Calculated properties

r²SCAN gives Pb2BiTaO6 (space group P4/mmm) (remark: doubtful: it includes the strain energy of another functional's geometry) a formation enthalpy of -1.67 eV per atom. PBEsol gives MoO5W (space group Amm2) a formation enthalpy of -2.06 eV per atom. SevenNet-l3i5 (machine-learned potential) predicts that Ta2Nb4Se15 (space group Cm) has a formation enthalpy of -0.50 eV per atom. RPBE predicts that Ga4Al4Sb3As5 (space group Pm) (remark: doubtful: it includes the strain energy of another functional's geometry) has a formation enthalpy of -0.29 eV per atom. SevenNet-0 (machine-learned potential) gives Cu3Au2Ag3Sn4 (space group P2/m) a formation enthalpy of 0.00 eV per atom. r2SCAN+rVV10 predicts that PtSe4Ti (space group P2/m) (remark: doubtful: it includes the strain energy of another functional's geometry) has a formation enthalpy of -0.78 eV per atom. LDA predicts that HgPbSeTe (space group R3m) has a formation enthalpy of -0.17 eV per atom. PBEsol gives InNb6Sn (space group Pm-3) (remark: doubtful: it includes the strain energy of another functional's geometry) a formation enthalpy of -0.11 eV per atom. PBEsol predicts that ordered Hf0.5Ti1.5NbN3 (space group P3m1) has a formation enthalpy of -1.65 eV per atom. PBE predicts that alpha-quartz germanium oxide (space group P3_121) has a formation enthalpy of -1.48 eV per atom. Experiment gives it a formation enthalpy of -131.7 kcal/mol (quartz type). PET-OMat-S (machine-learned potential) predicts that Mn2HgSi (space group P4/mmm) has a formation enthalpy of 0.03 eV per atom. MACE-MPA-0 (machine-learned potential) predicts that Pt5SbSi (space group P4/mmm) has a formation enthalpy of -0.44 eV per atom. PBE+D3 gives As2SeTe2 (space group R3m) (remark: doubtful: it includes the strain energy of another functional's geometry) a formation enthalpy of -0.10 eV per atom. PBEsol predicts that Al2GaNP2 (space group P3m1) has a formation enthalpy of -0.54 eV per atom. r2SCAN+D3(BJ) predicts that B2NP (space group Cmm2) has a formation enthalpy of -0.32 eV per atom. PBEsol+D3(BJ) predicts that SbGaSe2Te (space group P3m1) (remark: doubtful: it includes the strain energy of another functional's geometry) has a formation enthalpy of -0.24 eV per atom. PET-OMat-S (machine-learned potential) gives B5P3As2 (space group Imm2) a formation enthalpy of -0.24 eV per atom. r²SCAN predicts that GeIn2Sb2Te7 (space group P3m1) (remark: doubtful: it includes the strain energy of another functional's geometry) has a formation enthalpy of -0.21 eV per atom. r²SCAN predicts that Zn2NiH4 (space group Cmmm) has a formation enthalpy of 0.15 eV per atom. LAK gives C2SiZr (space group P-4m2) (remark: doubtful: it includes the strain energy of another functional's geometry) a formation enthalpy of 0.00 eV per atom. WC gives C2NbSi (space group P3m1) (P3m1 order with 38% unlike pairs) (remark: doubtful: it includes the strain energy of another functional's geometry) a formation enthalpy of 0.09 eV per atom. r²SCAN gives Ca2ClF3 (space group R3m) (remark: doubtful: it includes the strain energy of another functional's geometry) a formation enthalpy of -3.83 eV per atom. RPBE gives ordered MgTi0.5Hf0.5O3 (space group R3) (remark: doubtful: it includes the strain energy of another functional's geometry) a formation enthalpy of -2.83 eV per atom. PET-OMAD-S (machine-learned potential) gives CuHf (space group Pm-3m) a formation enthalpy of -0.11 eV per atom. MACE-MPA-0 (machine-learned potential) gives spinel magnesium indium oxide a formation enthalpy of -2.03 eV per atom. PBE predicts that an atomically thin sheet of bismuth(III) telluride (Bi2Te3) has a formation enthalpy of -0.22 eV per atom. PBEsol gives CuW (space group R-3m) a formation enthalpy of 0.42 eV per atom. SevenNet-0 (machine-learned potential) gives Ge6PbSn (space group P3m1) a formation enthalpy of 0.09 eV per atom. r²SCAN predicts that cubic perovskite BaCrO3 (remark: not the ground state) has a formation enthalpy of -2.58 eV per atom. PBEsol predicts that CoMnPdPt (space group P4mm) (remark: doubtful: it relaxed to a cell whose proportions differ from the given one's by over 8%) has a formation enthalpy of -0.01 eV per atom. SevenNet-0 (machine-learned potential) predicts that Ba4ZrSn3O12 (space group Im-3m) has a formation enthalpy of -2.51 eV per atom. PBEsol gives AlGa4InP6 (space group Cm) a formation enthalpy of -0.38 eV per atom.